DFT results

Compound  Space group  Case  Theory  Remark  Result
monoclinic HfO2  P21/c  Ru on Hf's site, net spin 0 μB at charge -2 and 1 μB at charge -3  HISS  one charge is never the lowest (negative U); this method missed its lab check  transition level above valence band (-2/-3) 6.18 eV; transition level below conduction band (-2/-3) 0.40 eV
amorphous InGaZnO_x (In/Ga/Zn molar ratio 2/1/3)  -  In atom (bonded to 5 O; to 6 O without the defect; 2.22 Å from the defect) at an O vacancy (charge 0; the missing O was bonded to 2 In, 1 Ga and 1 Zn; nearest metals In at 1.9 Å, In at 2.2 Å, Ga at 2.4 Å, Zn at 3.0 Å and Zn at 3.4 Å)  r2SCAN  not checked against measurements; a learned potential made the glass; includes a lasting rearrangement of the glass; with the core hole its sign may differ  initial-state In 1s binding-energy shift (relative to its element's mean in the defect-free film) 0.55 eV; initial-state In 1s binding-energy shift (relative to the same atom without the defect) 0.35 eV